formula, symmetry, system, theory, remark, result, experiment
K3ScTa2O9, P-3m1, -, vdW-DF3-opt2, -, density of states N(E) averaged over approximately E_F ± 0.4 eV 0.572 states/eV per atom, -
Zn₂Mg₂S₃Te, P3m1, "Fᵢ[0] defect, simulation box of 32 atoms", DFT-r2SCAN, "doubtful: the moment doesn't fit the electron count, so bands are partly filled on this k-mesh", total spin magnetic moment of the cell 0.559 μ_B; largest single-site spin moment (m_max) 0.123 μ_B, -
Al₅Ga₂As₇, R3m, "Al_Ga[0] defect (site 1 of 2), 42-atom simulation cell, with respect to the elemental phases", AM05, doubtful: it includes the strain energy of another functional's geometry, formation energy -0.1 eV, -
AlZnCa₄, P4/mmm, "(110) face, 13.0 Å thin film", DFT-r2SCAN, -, surface energy per unit area 0.6 J/m^2, -
Ni₃RuGeSi₃, R3, -, DFT-r2SCAN, -, volume 12 Å^3/atom, -
Pt₁₄FeTi, P4/mmm, -, DFT-r2SCAN, -, unit-cell parameter a 5.518 Å; unit cell dimension c 7.926 Å, -
K2NiF4-type dicalcium silicate, -, -, B1WC, -, computed maximum bandgap in the neighbourhood of the Fermi energy 5.862 eV; computed highest occupied to lowest unoccupied eigenvalue gap 5.862 eV, -
Ni₆W₇, R3̄m, "(101̄1) face, 12.2 Å thin film", DFT-HSE06, -, density of states N(E) averaged over approximately E_F ± 0.2 eV 0.586 states/eV per atom, -
MnCa₂SbO₆, C2/m, "Ca_Sb[0] defect, 40-atom simulation cell, with respect to the elemental phases", r2SCAN+rVV10, not the ground state, formation energy -1.4 eV, -
Sc5Ag4In, P4/mmm, "(110) surface, 7.2 Å film", HSEsol, -, E_vac − E_F 3.7 eV, -
SnSe₃, P2₁/m, "(010) face, 8.2 Å thin film", HSEsol, -, computed electronic band gap 0.0 eV, -
SnWV, I4/mmm, "(110) face, 8.9 Å thin film", WC, -, computed electronic band gap 0.0 eV, -
RuH, Fm-3m, -, DFT-r2SCAN, -, unit-cell parameter a 3.970 Å; mass per unit volume 10.84 g/cm^3; avg. NN distance r_NN 1.985 Å; shortest nearest-neighbor distance 1.985 Å, -
Na₂KCsTe₂, P4mm, "Kᵢ[0] defect, 24-atom simulation cell, with respect to the elemental phases", MACE-MPA-0 (machine-learned potential), -, formation energy 0.3 eV, -
LiCs₂Sb, Cmcm, "(010) face, 17.5 Å thin film", DFT-HSE06, -, avg. NN distance r_NN 3.174 Å; separation of the film's two opposite outermost atomic planes 16.77 Å; shortest nearest-neighbor distance 2.567 Å, -
LaPt₂B₂C (lanthanum platinum borocarbide), I4/mmm, "(100) face, 7.7 Å thin film", MVS, -, computed electronic band gap 0.0 eV, "bulk LaPt2B2C (LuNi2B2C type, I4/mmm): band gap 0 eV (a metal, no gap)"